Calculated properties

According to PET-OMat-S (machine-learned potential), cubic V-W-Sn compound V6WSn (#200) has a lowest optical phonon frequency at Γ (imaginary shown as negative) of 96.19 cm-1.
According to PET-OMat-S (machine-learned potential), tetragonal Ni-Rh-Ga compound NiRh2Ga3 (#123) has a lowest optical phonon frequency at Γ (imaginary shown as negative) of 73.16 cm-1.
At the DFT-PBEsol level, orthorhombic zirconium disilicide (#63) (+3% uniaxial deformation along [100], cell otherwise fixed) (remark: without LO-TO splitting) shows a highest-frequency Γ mode without LO–TO splitting of 427 cm-1.
At the DFT (LDA) level, MgHfPd2 (Fm-3m) shows a DOS within ~0.2 eV of EF of 0.592 states/eV per atom and a Fermi-surface average of vF of 5.914 10⁵ m/s.
At the HSEsol level, trigonal hafnium titanium carbide Hf2Ti2C (#164) (fixed Hf2Ti2O cell) shows a DOS within ~0.2 eV of EF of 0.391 states/eV per atom.
At the DFT-HSE06 level, wurtzite SiGe (#186) (4 GPa) shows a volumetric strain of -4.181 %.
At the WC+SOC level, LaNi2In (R-3m) shows a computed VBM–CBM gap of 0.00 eV.
At the DFT-PBEsol level, monoclinic Zn5Se3STe (#8) (+2% (001) biaxial strain) (remark: doubtful) shows a mean clamped-ion dielectric constant of 7.652 and an isotropically averaged refractive index n(λ → ∞) of 2.766.